DFT results

When Cu<sub>2</sub>ScCaSi<sub>2</sub> in P-3m1, trigonal is calculated with r²SCAN, the orbital-resolved DOS at E<sub>F</sub> for Ca 3d (eV⁻¹ per Ca atom) is 0.39, the orbital-resolved DOS at E<sub>F</sub> for Sc 3d (eV⁻¹ per Sc atom) is 0.46, the orbital-resolved DOS at E<sub>F</sub> for Cu 3d (eV⁻¹ per Cu atom) is 0.19 and the orbital-resolved DOS at E<sub>F</sub> for Si 3p (eV⁻¹ per Si atom) is 0.63. We ran r²SCAN on CuCo<sub>5</sub>Sc<sub>6</sub> in Immm, orthorhombic and found that its orbital-resolved DOS at E<sub>F</sub> for Sc 3d (eV⁻¹ per Sc atom) is 0.36, its orbital-resolved DOS at E<sub>F</sub> for Co 3d (eV⁻¹ per Co atom) is 0.17 and its orbital-resolved DOS at E<sub>F</sub> for Cu 3d (eV⁻¹ per Cu atom) is 0.075.